{"compound": "Rh2InSb", "space_group": "Pmn21", "method": "r2SCAN", "shear modulus [GPa]": 42, "Young's modulus [GPa]": 113}